First-principles data

| crystal | space group | system | method | remark | VBM depth below vacuum [eV] | expt. |
|---|---|---|---|---|---|---|
| O3 Y2 | - | film with its surfaces parallel to the (0001) planes, thickness t ≈ 10 Å | WC | - | 3.56 | - |
| rhombohedral Ga1 In1 Se3 | R3m, no. 160 | freestanding sheet, 1-layer slab | r2SCAN+rVV10 | doubtful | 6.52 | - |
| rhombohedral As4 Ga3 In2 P1 | R3m, no. 160 | (11-20) face, slab thickness = 6.1 Å | HSE06+D3(BJ) | - | 5.45 | - |
| CaMnO3 | Pnma | (100) surface, 5.4 Å film | GGA-PBE | not the ground state | 5.16 | - |
| trigonal Ba1 Ca2 S3 | P-3m1, no. 164 | (11-20) face, slab thickness = 8.3 Å | GGA-PBEsol | - | 4.27 | - |
| tetragonal K2 O7 Zn6 | P4_2/mnm, no. 136 | (110) face, slab thickness = 7.7 Å | WC | - | 3.51 | - |
| tetragonal Ge1 Hf1 O4 | I-4m2, no. 119 | (100) face, slab thickness = 5.8 Å | HSE06@PBE | - | 7.74 | - |
| α-quartz SiO2 | P3221 | (0001) surface, 5.5 Å film | GGA-PBEsol | - | 8.25 | SiO2 (amorphous): ionisation energy = 9.4 eV |
| rhombohedral Bi1 Sb1 Se3 | R3m, no. 160 | freestanding sheet, 1-layer slab | PBE+D3(BJ) | doubtful | 5.61 | - |
| Na2 Te1 | - | film with its surfaces parallel to the (110) planes, ~8 Å thick, outermost Na replaced by K | HSE06@PBE | - | 4.06 | - |
| wurtzite AlAs | P6_3mc, no. 186 | (10-10) face, slab thickness = 10.3 Å | HSE | - | 5.79 | AlAs (F-43m): ionisation energy = 6 eV |
| Ge2Sc2SeTe4 | Cm | (010) surface, 11.5 Å film | rSCAN | - | 5.16 | - |
| orthorhombic Ga1 In1 N2 | Pmc2_1, no. 26 | (010) face, slab thickness = 17.5 Å | GGA-PBEsol | - | 5.17 | - |
| monoclinic Cd1 O3 Sn1 | C2/m, no. 12 | (100) face, slab thickness = 17.4 Å | HSE06@PBE | - | 8.14 | - |
| monoclinic Sb2 Se5 Sn2 | Cm, no. 8 | (010) face, slab thickness = 11.8 Å | DFT-LDA | - | 4.99 | - |
| rhombohedral Mg1 O2 Zn1 | R3m, no. 160 | (11-20) face, slab thickness = 8.2 Å | GGA-PBE | - | 5.53 | - |